First-principles data

crystal & space group & case & functional & volume [Å³/atom] \\
\hline
ytterbium oxysulfide & P-3m1 & at a pressure of 3 GPa & hybrid DFT (HSE06) & 15 \\